PET-OMat-S (machine-learned potential) gives ZrMoN<sub>2</sub> (zirconium molybdenum nitride) (P-6m2, no. 187) an elastic constant C44 of 118.8 GPa, a Poisson's ratio (Hill average) of 0.309, a longitudinal speed of sound in a polycrystal of 7.166 km/s, a transverse speed of sound in a polycrystal of 3.769 km/s and an elastic Debye temperature of 565.1 K. PBE+D3(BJ) gives NbWS<sub>3</sub>Se (P3m1, no. 156) an elastic constant C44 of 13.83 GPa.